crystal	symmetry	functional	atomic volume [A^3/atom]
Fe2NiAu	P4/mmm	r2SCAN	13.0
TiSnAs	P4/nmm	r2SCAN	21.0
CaLaNi6Pd2B2	P6/mmm	r2SCAN	13.5
RbNa2H3	Immm	r2SCAN	18.3
Ni4Ga3	R-3	r2SCAN	11.7
CuVO3	Im-3	r2SCAN	9.4
CoRhCuGe	F-43m	r2SCAN	12.5
Fr2Na3Cl5	Immm	r2SCAN+rVV10	31.4
Mn3Cr2Ti(PO4)6	P1	r2SCAN+U	11.8
LiPuO2	P21/c	r2SCAN	14.3
Ta4W2Mo3	P-3m1	r2SCAN	16.6
Mn2Pd4Pt3	C2/m	r2SCAN	15.0
ScMgRh2	Fm-3m	r2SCAN	15.6
MnFe2Ti3(PO4)6	P1	r2SCAN+U	12.3
Yb5Pt3	P63/mcm	r2SCAN	23.6
Ca2Cu7Ga3	P2/m	r2SCAN	15.5